First-principles data

Within HSE06 on r2SCAN geometries, an O atom (bonded to 2 In and 1 Ga; 2.80 Å from the defect) at an O vacancy with one H 2.9 Å away (charge -1; as H on metal; the missing O was bonded to 2 In, 1 Ga and 1 Zn; the metals nearest to the vacant site are Ga at 1.4 Å, In at 2.0 Å, In at 2.2 Å, Zn at 2.4 Å and Ga at 3.2 Å) in amorphous 3:1:1 indium-gallium-zinc oxide (remark: such values missed their lab check; a learned potential made the glass; the structure isn't a minimum in HSE06; it may ionize in a larger cell; metals trap two of the electrons, and in HSE06 such forms are almost never as stable as charge +1) is found to have a C_Q (e²qQ/h) of ¹⁷O of 5.37 MHz.
Within RPBE on rescaled r2SCAN geometries, a freestanding (101) thin film (t = 1.12 nm) of tetragonal CuAl$_2$ (I4/mcm, No. 140) (18 atomic planes, both sides ending in Al 0.34 Å above the adjacent Cu plane as cut, ordered F overlayer adsorbed on the upper side at 4.3 atoms nm⁻², current in the [1$\bar{1}$$\bar{1}$] direction at 300 K) (remark: not checked against measurements) is found to have a ballistic conductance per unit width of 6.59 G₀/nm, a G$_{ballistic}$/A of 0.446 ×10¹⁵ S/m², a ballistic conductance per unit area relative to bulk of 0.459 and a conductivity normalised by its bulk value at the same constant τ of 0.280.
A Ga atom (bonded to 5 O; 3.52 Å from the defect) at an O vacancy (charge 0; the missing O was bonded to 1 In, 2 Ga and 1 Zn; nearest metals Ga at 1.5 Å, Zn at 1.8 Å, In at 2.3 Å, Ga at 2.8 Å and Zn at 3.1 Å) in amorphous 1:4:1 indium-gallium-zinc oxide was studied in r²SCAN (remark: such values missed their lab check; a learned potential made the glass), where its gallium-71 quadrupolar coupling C_Q equals 12.1 MHz and its asymmetry η$_Q$ of the quadrupole coupling tensor equals 0.27.
Si on Hf's site next to Ta on Hf's site in monoclinic HfO2 (P21/c) (charge 0, spin 1/2, about C1 symmetry, nucleus: O with 1 Si at 1.70 Å and 2 Hf at 2.13 Å, 1.7 Å from the atom with the most spin) was studied in HSE06, where its Fermi contact hyperfine coupling a$_{iso}$ of ¹⁷O equals -28.6 MHz, its ¹⁷O anisotropic HFCC A$_{aniso}$ (A∥ = A$_{iso}$ + 2A_aniso) equals -7.43 MHz, its eQV_zz/h at the ¹⁷O nucleus equals 2.58 MHz, its asymmetry of the EFG tensor equals 0.80, its spin density integrated over the atom's Voronoi cell equals 0.043 electrons and its s-orbital spin population in the atom's PAW sphere equals 0.003 electrons.
A C atom (bonded to 3 H and O) of intact adsorbed MeOH on bare amorphous Al2O3 (coverage 0.90 per nm²) was studied in r2SCAN+rVV10 (remark: one small patch, and a learned potential made the glass; at best metastable, as a reacted form is lower), where its d_C-H equals 1.09 angstrom, its d_C-O equals 1.45 angstrom and its height relative to the topmost heavy atom of the surface before adsorption equals 1.1 angstrom.
Within r2SCAN+rVV10//rev-vdW-DF2, the reaction Hf(NH3)Cp2Cl* → HfCp2Cl* + NH3* on Hf/N-terminated HfN(100) (remark: the same calculation in rev-vdW-DF2 missed its lab check) is found to have a forward activation barrier from the adsorbed reactant of 0.47 eV.
Within r2SCAN on HSE06 geometries, N$_{\mathrm{O}}$-Sr$_{\mathrm{Hf}}$ in ordered Hf$_{0.5}$Zr$_{0.5}$O$_2$ (Pc, No. 7) (polar orthorhombic phase, Hf and Zr in alternate (001) planes, charge +2, spin 1/2, on the O site with 2 Hf and 1 Zr at a mean 2.11 Å, about C1 symmetry, nucleus: O with 1 N at 1.35 Å, 2 Hf at 2.35 Å and 2 Zr at 2.48 to 2.51 Å, 1.35 Å from the atom with the most spin) is found to have an eQV_zz/h at the ¹⁷O nucleus of -11.5 MHz and a spin density integrated over the atom's Voronoi cell of 0.167 electrons.
Within r2SCAN+rVV10, a single Ag adatom on Re(0001) is found to have a minimum adatom–Re distance in the ground-state adsorption geometry of 2.77 angstrom, a height h at the preferred adsorption site, above the top atom of the clean surface of 2.27 angstrom, a q$_{Bader}$ at the most stable adsorption site of -0.02 e, a Hirshfeld spin moment (absolute value) of the adsorbed atom at its global-minimum adsorption site of 0.00 μB and a ΔE$_{hcp}$-fcc of -0.068 eV.
The reaction Ta-O + CH3OH → Ta-OCH3 + H-O of one molecule with one Ta-O bond in amorphous Ta2O5 (at one 2.11 Å bond picked as typical, with the attacked Ta bonded to 6 O, and the leaving O to 3 Ta at angles of 104° and 127° to the bond) was studied in PBE0-D3(BJ) on r2SCAN+rVV10 geometries (remark: not checked against measurements; a learned potential made the glass; other bonds change too; the search is unsure in glasses with a metal; includes a lasting rearrangement of the glass), where its pre-reactive complex energy relative to the separated reactants (free molecule and empty glass) equals 1.48 eV.
A recoiling N atom in BN (F-43m) (bonded to 4 B, 184-atom cell at 0 K, kicked along [1 0.08 0.09], 55° from pointing at a bonded neighbour, on a line that passes 0.5 Å from the N atom 3.6 Å ahead) was studied in r2SCAN molecular dynamics (remark: not checked against measurements; from the kinematics of one head-on collision with a free atom), where its minimum hydrogen ion kinetic energy to reach the recoil threshold for any stable defect equals 113 eV, its minimum helium ion kinetic energy to reach the recoil threshold for any stable defect equals 41.1 eV, its minimum boron ion kinetic energy to reach the recoil threshold for any stable defect equals 28.9 eV, its minimum fluorine ion kinetic energy to reach the recoil threshold for any stable defect equals 29.1 eV, its minimum argon ion kinetic energy to reach the recoil threshold for any stable defect equals 36.9 eV and its minimum arsenic ion kinetic energy to reach the recoil threshold for any stable defect equals 53.5 eV.
Within PBEsol, the band of the rock of CH2 bonded to C and N (mixed with the skeletal bend at CH2 bonded to two C; the 4th highest in wavenumber of 4 such; one mode per cell) at the reacting site after the step O-H* + SiMe3(NC4H8) → O-SiMe2(NC4H8)* + CH4 on hydroxylated α-cristobalite SiO$_2$(101) (single silanols, 4.9 OH/nm²) (cell area 1.6 nm²) (remark: such values missed their lab check in r2SCAN+rVV10; the product may have lower forms) is found to have a wave number (harmonic) of 623 1/cm.
Within r2SCAN+rVV10, w-ZnO:Cd with Cd at 25% of cation sites ((0001) film, biaxial strain ε = -2%, one Zn$_{36}$Cd$_{12}$O$_{48}$ quasirandom cell, lowest-lying unconstrained +P to −P path found, 48 f.u.) (remark: not checked against measurements) is found to have a polarization reversal barrier of 70.6 meV per formula unit.
perovskite-phase BaTiO$_3$ with 2 interstitial hydrogen and 1 barium vacancy for every 8 formula units (lowest-energy config. found, stress = 0, SG P1, pseudocubic a ≤ b ≤ c) was studied in LDA (remark: the same calculation in r2SCAN+rVV10 missed its lab check; the cell is polar, so this may be a frozen ferroelectric's response), where its ratio of the soft-mode dielectric strength to the ionic permittivity along b equals 0.27 and its c-axis soft-mode contribution normalized to the c-axis ionic dielectric constant equals 0.16.
Within r2SCAN+rVV10, the reaction Al(CH3)2* → AlCH3* + CH3* (decomposition of an adsorbed fragment; the group's CH3 moves to a surface Al atom that is bonded to its site, and its Al atom bonds to a surface As atom that is two bonds from its site) at two bonded surface atoms (Al-CH3 and As-Al(CH3)2) on otherwise bare AlAs(110) (1.36 nm² surface cell) (remark: this method missed its lab check on barriers; the surface rearranged as it relaxed) is found to have an activation energy from the start of the reaction path of 0.38 eV and an activation energy of the reverse reaction of 0.36 eV.
H$_2$ on (CH$_3$)$_3$CN/Mo(321) at a precoverage of 3.0 (CH$_3$)$_3$CN/nm² (surface cell area 1.67 nm²) was studied in RPBE//rev-vdW-DF2 (remark: the same calculation in rev-vdW-DF2 missed its lab check on clean surfaces; the layer rearranges into a higher form than its reference, and a lower one may exist; an adsorbed state may be short-lived; it may split as it lands; the layer has a lower arrangement that the search missed; the search may have missed a lower arrangement of the layer), where its binding energy to the surface (negative if bound) equals 0.37 eV.
gaseous SnCl(OMe) (name: chloro(methoxo)tin) was studied in binary-encounter-Bethe (BEB) theory on G0W0 levels//ωB97X-D3(BJ) (remark: this method missed its lab check), where its peak total electron-impact ionisation cross-section equals 12.5 Å².
Within HSE06 on r2SCAN geometries, an O atom (bonded to 3 Zn; 2.06 Å from the defect) at interstitial H (charge -1; as a hydroxyl; nearest metals Zn at 2.4 Å, Zn at 2.4 Å, Zn at 2.7 Å, Zn at 2.9 Å and Ga at 3.3 Å) in amorphous Ga-Zn oxide (Ga:Zn = 1:2) (remark: such values missed their lab check; a learned potential made the glass; metals trap two of the electrons, and in HSE06 such forms are almost never as stable as charge +1; includes a lasting rearrangement of the glass) is found to have a C_Q (e²qQ/h) of ¹⁷O of 3.59 MHz.
Within PBEsol, the A step (close-packed, with a square microfacet) on the Ti-ended (111) surface of TiN (Fm-3m) (unreconstructed, one layer high, from the vicinal (113) surface with terraces 4.3 Å wide, second lowest-energy edge termination in PBEsol at midway chemical potentials, whose least coordinated atom is Ti with 3 neighbours, with 0.33 more N atoms per period than the crystal and its terraces would have, for the Ti atom with 5 neighbours within 2.53 Å) is found to have an outward displacement from the bulk position normal to the vicinal surface of -0.03 angstrom, an average change from bulk in the lengths of bonds to neighboring atoms of -0.3 % and a centre of the occupied d band (ε$_d$ − E$_F$) of -3.12 eV.
Within r²SCAN, an O atom (bonded to 4 Zn; 3.74 Å from the defect) at an O vacancy with one H 2.1 Å away (charge -1; as H on metal; the missing O was bonded to 2 In and 2 Zn; the metals nearest to the vacant site are Zn at 1.7 Å, In at 2.0 Å, Zn at 2.3 Å, In at 2.6 Å and Zn at 2.6 Å) in a-In-Zn-O (cation ratio In:Zn = 1:3) (remark: such values missed their lab check; a learned potential made the glass; it may ionize in a larger cell; metals trap two of the electrons, and in HSE06 such forms are almost never as stable as charge +1) is found to have a C_Q (e²qQ/h) of ¹⁷O of 3.09 MHz and an asymmetry η$_Q$ of the quadrupole coupling tensor of 0.34.
Within LAK on r2SCAN geometries, an O atom (bonded to 1 In and 2 Ga; 2.75 Å from the defect) at interstitial H (charge -1; as a hydroxyl; nearest metals Ga at 2.4 Å, In at 2.6 Å, Ga at 2.7 Å, Ga at 2.8 Å and Ga at 3.1 Å) in amorphous In-Ga oxide (In:Ga = 1:2) (remark: such values missed their lab check; a learned potential made the glass; metals trap two of the electrons, and in HSE06 such forms are almost never as stable as charge +1; includes a lasting rearrangement of the glass) is found to have a C_Q (e²qQ/h) of ¹⁷O of 4.86 MHz.
Within r2SCAN+rVV10, iPrOH adsorbed on hydroxylated β-Ga2O3(010), with 5.8 terminal OH and 5.8 bridging OH per nm² (coverage 0.73 per nm², intact) is found to have a shortest O-Ga bond length between adsorbate and surface of 2.12 angstrom, a shortest H-bond donated by the adsorbate (O–H···O, H···acceptor distance) of 1.82 angstrom, a largest C-O bond length change upon adsorption of 0.028 angstrom and a largest O-H bond length change upon adsorption of 0.022 angstrom.
In impurity in hexagonal MoP (P$\bar{6}$m2, No. 187) (chemical-potential range limited by precipitation of the pure elements or by vacancies forming spontaneously, without other compounds as competing phases) was studied in r²SCAN (remark: not checked against measurements), where its Mo-rich equilibrium activation enthalpy of interstitial diffusion, with its most stable site as the zero of energy equals 7.83 eV and its P-rich equilibrium activation enthalpy of interstitial diffusion, with its most stable site as the zero of energy equals 7.28 eV.
Within harmonic transition-state theory on rev-vdW-DF2, the reaction Al(C2H5)3* → Al(C2H5)2* + C2H5* on Al/Sc-terminated Al3Sc(111) precovered with 6.9 Cl per nm² (1.16 nm² cell) (remark: this method missed its lab check on clean surfaces' barriers; the layer rearranges into a higher form than its reference, and a lower one may exist; may be too fast, as any rise to the separated fragments isn't counted) is found to have a log₁₀ of the forward rate constant k$_f$ (s⁻¹) at 200 °C of 6.0, a log₁₀ of the forward rate constant k$_f$ (s⁻¹) at 300 °C of 6.7 and a log₁₀ of the forward rate constant k$_f$ (s⁻¹) at 400 °C of 7.2.
Within binary-encounter-Bethe (BEB) theory on G0W0 levels//ωB97X-D3(BJ), gaseous GaMeBr2 (name: dibromo(methyl)gallium) (remark: this method missed its lab check) is found to have a peak total electron-impact ionisation cross-section of 14.4 Å².
Within rev-vdW-DF2, interstitial S beneath the Si-terminated (011) surface of MnP-type RhSi (b < a < c setting, S coverage 1.3 nm⁻², lowest-energy site 2.15–4.3 Å deep) (remark: a whole plane shifted sideways, so it may depend on the slab's size) is found to have a max. host atom displacement of 1.16 angstrom and an elastic strain energy stored in the host lattice of 3.53 eV.
Within ωB97M-V/SMD//B3LYP-D4, the aqueous cleavage of the Si-O bond of Si(OH)3-OSi(OH)2F (a cluster model of SiO2) by acid hydrolysis with H3O⁺ (3 further explicit waters, etchant at 1 mol/L, associative path) (remark: this method missed its lab check; a structure keeps a stray imaginary mode; probably too high, as the hydronium must stay beside the bond) is found to have a ΔE‡_elec (separated reactants → TS3, Si–O bond rupture with H transfer) of 18.9 kJ mol⁻¹.
perovskite-structured NaTaO$_3$ ((110) epilayer, biaxial strain 0%, SG P$\bar{1}$, pseudocubic a ≤ b, single domain, T = 0 K, const. strain) was studied in PBEsol (remark: the same calculation in r2SCAN+rVV10 missed its lab check; the soft mode is very sensitive to the pseudopotentials), where its lowest eigenvalue of ε(0) equals 145, its middle eigenvalue of the static dielectric tensor equals 158 and its max. principal static k-value equals 205.
the reaction Ru(cymene)(tmm)* + O* → Ru(tmm)* + cyclo[C(CH(CH3)2)CH(O)CHC(CH3)CHCH]* on Ru(0001) precovered with 7.5 O per nm² (1.59 nm² cell, cymene: p-cymene, tmm: trimethylenemethane) was studied in harmonic transition-state theory on RPBE//rev-vdW-DF2 (remark: only an estimate, as no saddle converged; may be too fast, as any rise to the separated fragments isn't counted), where its log10 of the forward rate constant in site⁻¹ s⁻¹ at 200 °C and unit coverages equals -26.4, its log10 of the forward rate constant in site⁻¹ s⁻¹ at 300 °C and unit coverages equals -19.6 and its log10 of the forward rate constant in site⁻¹ s⁻¹ at 400 °C and unit coverages equals -14.7.
Within HSE06, Li on Ga's site next to S on N's site in wurtzite GaN (P63mc) (charge +1, spin 1, about Cs symmetry, nucleus: Ga with 4 N at 1.93 to 1.94 Å, 1.94 Å from the atom with the most spin, mean of 4 alike) (remark: the isotropic part lacks core polarization) is found to have a smallest-magnitude principal value of the ⁶⁹Ga hyperfine tensor of -50.0 MHz, a middle principal value of A(⁶⁹Ga) by magnitude of -51.2 MHz and a gallium-69 hyperfine parameter along the principal axis of strongest coupling of -51.9 MHz.
Within r2SCAN+rVV10, tetragonal (P42/nmc) Hf0.5Zr0.5O2 with La on 9.38% of the cation sites and P on 9.38% of the cation sites (stress-free, one quasi-random Hf13Zr13La3P3O64 cell) (remark: the tetragonal cell is distorted, and is tetragonal only on average) is found to have a P effective coordination number of 4.0, a mean P bond length of 1.562 angstrom, an O effective coordination number of 2.7 and a mean O bond length of 2.021 angstrom.
the dissociation of adsorbed Si$_3$H$_8$ into adsorbed SiH$_3$SiH$_2$SiH$_2$ and H on CO-precovered Ni/Si-terminated NiSi(111) (8.6 CO/nm²) (surface cell area 1.16 nm²) was studied in harmonic transition-state theory on RPBE//rev-vdW-DF2 (remark: the surface itself rearranges; the layer rearranges into a higher form than its reference, and a lower one may exist; the saddle is mainly another motion than the bond's breaking; the reactant is unbound in this method, so this means little), where its log₁₀ of the forward rate constant k$_f$ (s⁻¹) at 200 °C equals -3.6, its log₁₀ of the forward rate constant k$_f$ (s⁻¹) at 300 °C equals -0.9 and its log₁₀ of the forward rate constant k$_f$ (s⁻¹) at 400 °C equals 1.1.
the gas-phase insertion SiH(N(CH3)2)3 + SiF2 → CH3N(CH3)Si(N(CH3)2)(SiHF2)N(CH3)CH3 was studied in PW6B95-D3(BJ)//ωB97X-D3(BJ) (remark: the same calculation in ωB97M-V missed its lab check on activation energies), where its H(TS) − H(separated reactants) at 298 K on the singlet (S = 0) surface equals 59.5 kJ mol⁻¹.